Within LDA, ZnN [F-43m] is found to have a DOS within ~0.2 eV of EF of 0.717 states/eV per atom and an average Fermi velocity of 4.830 10⁵ m/s. Within PBEsol, Cu3AsS4 [P-43m] (+1% uniaxial deformation along [110]) is found to have a DOS within ~0.2 eV of EF of 0.315 states/eV per atom, an E_strain of 0.425 meV per atom and a uniaxial stress (+ tensile, − compressive) of 0.770 GPa. Within PBEsol, NbTa3 [P4/mmm] is found to have a DOS within ~0.2 eV of EF of 1.394 states/eV per atom, an average Fermi velocity of 5.127 10⁵ m/s, a modulus of rigidity (Hill average) of 60.22 GPa, an E_VRH of 164.3 GPa, a stiffness matrix element C11 of 285.1 GPa and a stiffness matrix element C12 of 161.5 GPa. Within vdW-DF2, Hf5ZrO3 [P31m] is found to have a DOS within ~0.2 eV of EF of 0.253 states/eV per atom.